{"compound": "Sn3GeO8", "space_group": "R-3", "system": "neutral Sn vacancy, 24-atom cell", "method": "rSCAN", "total spin magnetic moment of the cell [μB]": 4, "largest local magnetic moment (spin contribution) [μB]": 0.628}
{"compound": "Mo2WTa2", "space_group": "C2/m", "system": "(100) face, 13.1 Å slab", "method": "DFT-PBEsol", "remark": "doubtful: it includes the strain energy of another functional's geometry", "specific surface energy [J/m^2]": 3.41}
{"compound": "TaAs2", "space_group": "C2/m", "system": "(100) face, 12.2 Å slab", "method": "DFT-PBEsol", "theoretical bandgap [eV]": 0.00}
{"compound": "ordered Si0.5Ge2.5N4", "space_group": "R-3m", "method": "DFT-PBE", "volume per atom [Å^3/atom]": 9.9}